With HSE, we obtain for substitutional As on the Ga site near the interface of HfO2 on GaAs(110) (7.1 Å into GaAs from interface 2, lower (110) face of GaAs against HfO2, site bonded to 4 As) (remark: one site in one model; one charge is only metastable; this method missed its lab check; includes rebonding) a vertical transition level relative to the valence band maximum of GaAs, q = -1 → -2 of 1.88 eV, an E_relax after vertical transition (-1 → -2) of 0.54 eV, a vertical transition level relative to the valence band maximum of GaAs, q = -2 → -1 of 0.70 eV, an E_relax after vertical transition (-2 → -1) of 0.65 eV and a configuration-coordinate difference ΔQ between the -1 and -2 charge states of 19.6 amu^½ Å.
Calculations on the reaction Sc(N(CH3)2)3* → Sc(N(CH3)2)2* + N(CH3)2* on Al/Sc-terminated Al3Sc(111) precovered with 5.4 C2H5 per nm² (in-plane cell area 2.03 nm²) with rev-vdW-DF2 (remark: the layer rearranges into a higher form than its reference, and a lower one may exist) yield a scandium-nitrogen distance in the activated complex (bond being broken) of 3.21 angstrom, a transition-state imaginary-mode wavenumber with immobile slab atoms, sign dropped of 4 cm^-1, a net adsorbate charge at the transition state from Bader analysis of -0.08 e and a change in forward activation energy on including zero-point energy of 0.04 eV.